* Al<sub>2</sub>Ge<sub>5</sub>O<sub>13</sub> in P-1, H<sub>i</sub>: the study of a defect in DD-RSH-CAM (with r²SCAN+rVV10's lattice and size correction) E<sub>C</sub> − E<sub>D</sub> of interstitial hydrogen (DD-RSH-CAM) 0.16 eV, defect acceptor ionization energy E<sub>A</sub> − E<sub>V</sub> from DD-RSH-CAM 6.31 eV, DD-RSH-CAM depth of the defect's deepest level from the nearer band edge 0.16 eV, formation energy of interstitial H⁺ with the Fermi level at the valence band maximum (DD-RSH-CAM, H<sub>2</sub> gas reference) -3.55 eV
* Pt<sub>4</sub>K in R-3m: r2SCAN compression modulus 146 GPa
* Sr2HfZrO6 in P21/c, neutral O vacancy, O-rich: r2SCAN defect formation energy 7.1 eV
* IrY<sub>14</sub>Na<sub>2</sub>O<sub>14</sub>I<sub>14</sub>Br<sub>5</sub> in P-1: r2SCAN formation energy from the elements -2.7 eV per atom